BaPa2O6 in P-62m | DFT (r2SCAN) | computed E_g^dir 1.72 eV
Lu2SbS3I3 in P21/m | r2SCAN+D4 | cell volume per atom 33.4 Å^3/atom
NaRhGeO4 in Pnma | DFT (r2SCAN) | magnetic moment 0.00 μB per atom
LaMgCo4 in F-43m | DFT (r2SCAN) | cell volume per atom 15.2 Å^3/atom